{"formula": "Sr8AsP5", "sg": "I-4", "case": "neutral H interstitial, 28-atom cell", "xc": "r2SCAN+SOC", "N(E) within ~0.4 eV of EF [states/eV per atom]": 0.733}